First-principles data

compound; method; remark; distance to the nearest Cl atom (at the easiest hop's saddle) [Å]; height above the clean surface's outermost atom (at the easiest hop's saddle) [Å]; Bader charge (at the easiest hop's saddle) [e]; magnitude of its Hirshfeld spin moment (at the easiest hop's saddle) [μB]
single Mg atom adsorbed on the Cl-passivated Si(100)-2×1 surface with one Cl per dimer atom; r2SCAN+rVV10; may depend on the cell and k-mesh; 2.45; 1.36; 0.99; 0.81